When a nanosheet of Pb<sub>2</sub>GeBr<sub>6</sub> [P-31m, trigonal] (4-layer) is calculated with rVV10, the cleavage energy is 0.24 J m-2.
We ran MACE-MPA-0 (machine-learned potential) on the Mn<sub>2</sub>ZnC(11-20) surface [R3m, rhombohedral] (7.0 Å thick film) and found that its specific surface energy is 2.07 J m-2.
We ran BEEF-vdW on the CaZnPtGe<sub>2</sub>(100) surface [I-4m2, tetragonal] (4.2 Å thick film) (remark: doubtful) and found that its near-Fermi-level density of states (DOS, window half-width ≈ 0.2 eV) is 0.406 states/eV per atom.
We ran r2SCAN on the (001) surface of SrLa5In6 [Immm] (8.3 Å film) and found that its specific surface energy is 0.85 J m-2.
When Ir4P5N3 [P1] is calculated with TPSS (remark: doubtful: the gap is so narrow that the bands may be inverted), the conduction-band effective mass is 1.48 m_e.
We ran HSE06 on a vanadium dopant on a molybdenum site in Ta<sub>5</sub>Mo [P-3m1, trigonal] (site fraction 1/6) and found that its substitutional energy is 0.68 eV.
We ran r2SCAN on AgHgF<sub>6</sub> [P-1, triclinic] and found that its near-Fermi-level density of states (DOS, window half-width ≈ 0.4 eV) is 0.242 states/eV per atom.
When a magnesium dopant on a silver site (4-fold site) in Ba<sub>2</sub>Ag<sub>3</sub>GaAl<sub>4</sub> [P-4m2, tetragonal] (8.33% Mg substitution) is calculated with r2SCAN, the lattice parameter a is 4.568 Å, the unit cell dimension c is 11.33 Å, the mean dopant–neighbour distance over the 4 closest atoms is 2.835 Å and the change in average atomic volume is 0.736 %.